Formula; Space group; Case; Theory; Remark; Result
amorphous InGaZnO4; -; "O atom (bonded to 2 In and 1 Ga; 3.40 Å from the defect) at interstitial H (charge +1; as a hydroxyl; nearest metals Ga at 2.4 Å, Zn at 2.5 Å, In at 2.7 Å, Ga at 2.8 Å and In at 3.1 Å)"; DFT-r2SCAN; "not checked against measurements; a learned potential made the glass; without the cell's charged background, about 0.2 eV higher per unit of positive charge; with the core hole its sign may differ"; "ΔEB(O 1s, initial state) with respect to the pristine-film O average -0.21 eV; change in the atom's initial-state O 1s binding energy on introducing the defect 0.16 eV"
a-SiO2 slab with 4.1 surface OH per nm²; -; "reaction O-[C4H12NSi]* + HfCp2Me2 → O-Hf(C5H5)2Me* + [C4H12NSi]Me (HfCp2Me2 = bis(cyclopentadienyl)dimethylhafnium) at a full inhibitor layer of bis(dimethylamino)dimethylsilane (bound by SiMe2(NMe2)2 + H* → SiC4H12N* + C2H7N; 2.1 per nm²), 10 Pa gas pressure, 1.45 nm² cell"; transition-state theory on HSE06-D3(BJ)//r2SCAN+rVV10; "not checked against measurements; a higher saddle may lie on the way; from a constrained structure, not a true saddle; one patch of a glass that a learned potential made; the slab has a lower form; with estimated vibrations"; "log10 of the net turnover frequency in s⁻¹ at 150 °C, neglecting competing reactions -27.7; log10 of the net turnover frequency in s⁻¹ at 250 °C, neglecting competing reactions -22.9; log10 of the net turnover frequency in s⁻¹ at 350 °C, neglecting competing reactions -19.6"
Si(100)-(2×1), with one Cl on each dimer atom; -; one impact of a neutral 35 eV Ar atom, incident along the normal, aimed at a point 0.1 Å from the highest Si atom, on a line that passes 0.75 Å from Cl 1.9 Å above the top and 0.10 Å from Si at the top, slab at 0 K, depths below the host's highest atom, negative above it; r2SCAN molecular dynamics; one trajectory, not a mean; "potential energy change at 31.4 fs 4.20 eV; potential energy change at 41.3 fs 6.00 eV; potential energy change at 83.2 fs 15.29 eV; potential energy change at 155.2 fs 22.75 eV; potential energy change at 215.2 fs 20.45 eV; potential energy change at 269 fs 15.25 eV"
the (11-23) twin boundary in corundum Al2O3; -; -; DFT-r2SCAN; -; distance from the center of the largest interstitial hole to the nearest nucleus 1.99 angstrom
SiGe (F-43m) with P on 1.56% of the Si sites (3.7×10²⁰ cm⁻³); -; ordered alloy, periodic array of neutral dopants, at the undoped r2SCAN lattice, no spin-orbit coupling; HSE06 on r2SCAN geometries; not checked against measurements; Fermi energy measured from the bottom of the conduction band in the dopant-free host with as many added electrons and a uniform neutralizing background 0.156 eV
monoclinic HfO2; P21/c, no. 14; As_O, charge -1, on the O site with 3 Hf at 2.04 to 2.14 Å, atom: Hf with 6 O at 2.05 to 2.35 Å and 1 As at 2.44 Å, 2.4 Å from the defect; PBEsol ΔSCF on r2SCAN geometries; "such values missed their lab check, which had only other elements; the frozen core may make Hf's shifts 10 to 20% too large"; Hf 4f XPS chemical shift relative to the defect-free host -0.89 eV
non-crystalline In–Ga–Zn oxide with [In]:[Ga]:[Zn] = 5:1:3; -; "O atom (bonded to 2 In, 1 Ga and 1 Zn; 2.84 Å from the defect) at interstitial H (charge +1; as a hydroxyl; nearest metals Zn at 2.2 Å, Ga at 2.5 Å, In at 2.7 Å, In at 2.7 Å and In at 2.7 Å)"; LAK on r2SCAN geometries; "such values missed their lab check; a learned potential made the glass; the structure isn't a minimum in HSE06"; ¹⁷O NMR quadrupolar coupling parameter C_Q 2.58 MHz
cubic CaF2; -; La_Ca, charge-state-specific ground-state geometry; DFT-HSE06; "the supercell may bias an open shell's anisotropy; not checked against measurements"; "(+1/0) charge transition level above the VBM at -1.5% hydrostatic volume change 8.611 eV; (+1/0) charge transition level above the VBM at +1.5% hydrostatic volume change 8.565 eV; (+1/0) transition level above the valence band maximum under -2% biaxial (001) in-plane strain, for the lowest-energy orientation 8.530 eV; (+1/0) transition level above the valence band maximum under +2% biaxial (001) in-plane strain, for the lowest-energy orientation 8.371 eV; (+1/0) charge transition level above the VBM at -1% strain under uniaxial stress along [110], most favorable defect orientation 8.583 eV; (+1/0) charge transition level above the VBM at +1% strain under uniaxial stress along [110], most favorable defect orientation 8.562 eV"
F2 adsorbed on the bare (110) facet of W; -; coverage 0.88 per nm², reacted: split into 2 × F (on W), 1 F-F bond opened; RPBE; the same calculation in r2SCAN+rVV10 missed its lab check; reactive chemisorption energy, gas-phase reference (negative = exothermic) -7.22 eV
one added water molecule (whole or as two hydroxyls) in amorphous In-Ga-Zn oxide (In:Ga:Zn = 1:1:4); -; at a site beside a void where it rests at charge 0 as two hydroxyls, with O bonded to Zn at 1.97 Å, Zn at 1.98 Å, Zn at 2.00 Å, and O bonded to Zn at 1.88 Å, Zn at 2.10 Å, Ga at 2.14 Å, Fermi level at the conduction band minimum, against water vapour; HISS; "a learned potential made the glass; not checked against measurements, and a related check on crystals missed; without dispersion; one site in one model"; defect formation energy, q = 0 -1.63 eV
(21-32) twin interface in Os (hcp); -; -; DFT-r2SCAN; -; distance from the center of the largest interstitial hole to the nearest nucleus 2.07 angstrom
dissociation of adsorbed CCN into adsorbed C2 and N on the Al/Co-terminated CoAl(110) surface; -; -; harmonic transition-state theory on RPBE//rev-vdW-DF2; the program warned about an electronic state; log10 of the reverse rate constant in s⁻¹ at 300 °C, per site at unit coverages -0.6
aqueous complexation reaction [Fe(H2O)6]³⁺ + C3H6NO3⁻ = [Fe(C3H6NO3)(H2O)4]²⁺ + 2 H2O; -; ligand, in any protonation state: L-serinate; PBE0-D3(BJ)/SMD//B3LYP-D4 with 12 explicit outer waters; "the same calculation in ωB97M-V/SMD missed its lab check; the method's mean absolute error on like measurements is 2.2 log units"; log₁₀ K_bind (25 °C) 12.8
thermal AB-cycle ALD of NiSi2 (A = Ni(CH2CHCH2)2, B = SiH2Cl2) on Si-terminated NiSi2(111); -; doses: 10 Pa for 2 s then 100 Pa for 10 s, with 5 s purges; a mean-field microkinetic model on r2SCAN+rVV10//rev-vdW-DF2 (worse than guessing on published processes); "this model missed its lab check; growth from the precursor alone may be false; the model has no sink for the precursor's carbon, so any that stays limits growth; saturation is unsure, as dense layers rebuild the surface; no growth of NiSi2, with solid C favoured; that may be false, as this functional puts deposition too far uphill; not yet steady"; "net growth per cycle (GPC) of Ni at 100 °C 0.011 atoms/nm²; net growth per cycle (GPC) of Si at 100 °C 0.0056 atoms/nm²; net growth per cycle (GPC) of Ni at 200 °C 0.042 atoms/nm²; net growth per cycle (GPC) of Si at 200 °C 0.00 atoms/nm²"
perovskite SrTiO3:Zr (1 Zr_Ti per 4 f.u.); -; (111)-oriented film, in-plane lattice parameters fixed to those of SrRuO3, space group P1; HSE06 on r2SCAN+rVV10 geometries; "not checked against measurements; for one orientation of the dopants"; calculated electronic band gap 3.7 eV
N on Si's site with added H near the interface of Al2O3 on Si(001); -; 3.5 Å into the Si from interface 1, the upper (001) face of Si against Al2O3; DFT-HSE06; one site in one model; "total spin magnetization in charge state +1 1 μB; maximum Hirshfeld spin moment on a single atom (Si), charge state +1 0.53 μB"
the gas-phase dissociative electron attachment e⁻ + HfF2 → HfF⁻ + F; -; -; ωB97M-V//ωB97X-D3(BJ); "not checked against measurements; the spin-orbit correction may lower a closed shell slightly too much"; thermochemical threshold at 0 K 6.72 eV
the reaction Ru(s) + RuO4(g) → 2 RuO2(s); -; -; optB88-vdW//rev-vdW-DF2; this method missed its lab check, putting depositions too far uphill; "ΔEel for the reaction -4.13 eV; reaction free energy at 200 °C with each gas at 1 bar -3.00 eV; reaction free energy at 300 °C with each gas at 1 bar -2.77 eV; reaction free energy at 400 °C with each gas at 1 bar -2.55 eV"
the aqueous equilibrium [Si(OH)3(H2O)2]⁺ ⇌ [Si(OH)4] + H2O + H⁺; -; -; r2SCAN-D4/SMD//B3LYP-D4 with no outer waters and a literature proton hydration energy; "the same calculation in ωB97M-V/SMD missed its lab check; the method's mean absolute error on like measurements is 4.0 log units"; acid dissociation constant (pKa) at 25 °C -15.2
Al3Ta; I4/mmm; 0.2 at.% excess Ta, D022 structure; PBEsol + transition-state theory with r2SCAN vibrations; "the same calculation in r2SCAN missed its lab check on diffusion in compounds; a lower path may exist"; "Ea of Ta net-transport diffusivity (not tracer) at 300 °C, ∥ c 2.77 eV; log10 D_Ta (cm²/s) at 100 °C, ∥ c, net transport, not tracer -41.3; log10 D_Ta (cm²/s) at 300 °C, ∥ c, net transport, not tracer -28.2; log10 D_Ta (cm²/s) at 400 °C, ∥ c, net transport, not tracer -24.6"
gas-phase reaction SiH2(NEt2)2 → SiH(NEt2) + HNEt2; -; -; transition-state theory on r2SCAN-D4//PBE0-D3(BJ); not checked against measurements; "common logarithm of the unimolecular rate coefficient in the high-pressure limit (s⁻¹), 200 °C -16.2; common logarithm of the unimolecular rate coefficient in the high-pressure limit (s⁻¹), 300 °C -11.1; common logarithm of the unimolecular rate coefficient in the high-pressure limit (s⁻¹), 400 °C -7.5"
MoH2(EtCp)2 adsorbed on Mo(110); -; -; r2SCAN+rVV10//rev-vdW-DF2; the same calculation in rev-vdW-DF2 missed its lab check on binding energies; "free energy of adsorption with harmonic vibrational contributions at 200 °C and 10 Pa -3.97 eV; free energy of adsorption with harmonic vibrational contributions at 300 °C and 10 Pa -3.68 eV; free energy of adsorption with harmonic vibrational contributions at 400 °C and 10 Pa -3.39 eV"
CO/Ru(10-15); -; -; RPBE//rev-vdW-DF2; the same calculation in rev-vdW-DF2 missed its lab check; "adsorption energy, with more negative values meaning stronger binding -1.42 eV; ΔEf (vs. CH4(g), H2O(g), H2(g)) 1.30 eV"
Ca-doped polar orthorhombic (Pca2_1) Hf0.5Zr0.5O2 with Ca on 3.12% of cation sites, compensating vacancies on 1.56% and uncompensated vacancies on 3.12% of the O sites; -; stress-free, Zr16Hf15CaO61 SQS supercell, one configuration; r2SCAN+rVV10; -; "⟨Z*⟩ of Ca 2.55 e; ⟨Z*⟩ of Hf 5.27 e; ⟨Z*⟩ of Zr 5.08 e; ⟨Z*⟩ of O -2.67 e"